DFT results

r2SCAN+rVV10 run on CaPbSnTe3 (space group Imm2) finished: mass per unit volume = 6.30 g/cm^3, formation energy with respect to competing phases = 23 meV per atom, cohesive energy Ec = 3.59 eV/atom
r2SCAN+rVV10 run on KReO4 (space group I4_1/a) finished: mass per unit volume = 4.91 g/cm^3, formation energy with respect to competing phases = -206 meV per atom, cohesive energy Ec = 5.45 eV/atom; vs expt.: density 4.68 g/cm³ (tetragonal)
r²SCAN run on NiBe2 (space group Fd-3m) finished: mass per unit volume = 5.12 g/cm^3, cohesive energy Ec = 4.38 eV/atom, N(EF) = 0.606 per eV per atom
r²SCAN run on TlBiTe2 (space group R3m) finished: mass per unit volume = 7.66 g/cm^3, formation energy with respect to competing phases = 17 meV per atom, cohesive energy Ec = 2.57 eV/atom; vs expt.: TlBiTe2 (rhombohedral, R-3m): density 8.06 g/cm³ (experimental density)
r²SCAN run on stannite Cu2ZnGeSe4 finished: mass per unit volume = 5.54 g/cm^3, formation energy with respect to competing phases = 8 meV per atom, cohesive energy Ec = 3.34 eV/atom; vs expt.: density 5.48 g/cm³ (stannite, pycnometry)
r²SCAN run on LaIr2BeSi (space group I4mm) finished: mass per unit volume = 10.85 g/cm^3, formation energy with respect to competing phases = 14 meV per atom, cohesive energy Ec = 6.26 eV/atom, N(EF) = 0.33 per eV per atom
r²SCAN run on Sc2AlC (space group P63/mmc) finished: mass per unit volume = 3.04 g/cm^3, formation energy with respect to competing phases = 141 meV per atom, cohesive energy Ec = 5.34 eV/atom, N(EF) = 0.43 per eV per atom
r²SCAN run on Sc2CuSb (space group I4/mmm) finished: mass per unit volume = 5.88 g/cm^3, formation energy with respect to competing phases = 209 meV per atom, cohesive energy Ec = 4.14 eV/atom, N(EF) = 0.73 per eV per atom
r²SCAN run on Co4PtGa5 (space group R-3m) finished: mass per unit volume = 10.40 g/cm^3, formation energy with respect to competing phases = 44 meV per atom, cohesive energy Ec = 4.14 eV/atom, N(EF) = 0.24 per eV per atom
r²SCAN run on Cu2MgTiS4 (space group P-42m) finished: mass per unit volume = 3.06 g/cm^3, formation energy with respect to competing phases = 57 meV per atom, cohesive energy Ec = 4.31 eV/atom
r²SCAN run on Mg2HfTiN4 (space group R-3m) finished: mass per unit volume = 6.54 g/cm^3, formation energy with respect to competing phases = 35 meV per atom, cohesive energy Ec = 5.79 eV/atom
r2SCAN+D4 run on SbSiTe3 (space group R-3) finished: mass per unit volume = 5.40 g/cm^3, formation energy with respect to competing phases = -24 meV per atom
r²SCAN run on FeOsSi4 (space group Cmce) finished: mass per unit volume = 7.52 g/cm^3, formation energy with respect to competing phases = 18 meV per atom, cohesive energy Ec = 5.61 eV/atom
GGA-PBEsol run on C1b MgAgAs finished: mass per unit volume = 5.66 g/cm^3, formation energy with respect to competing phases = 28 meV per atom, N(EF) = 0.01 per eV per atom
r2SCAN+U run on Na4Cu2MnTiO8 (space group P-1) finished: mass per unit volume = 4.49 g/cm^3
r2SCAN+rVV10 run on KNaTeS2 (space group Cmc21) finished: mass per unit volume = 3.20 g/cm^3, formation energy with respect to competing phases = 49 meV per atom, cohesive energy Ec = 3.03 eV/atom